[HSE06] B4PAsSb2 (Pmm2): theoretical minimum direct band gap = 0.918 eV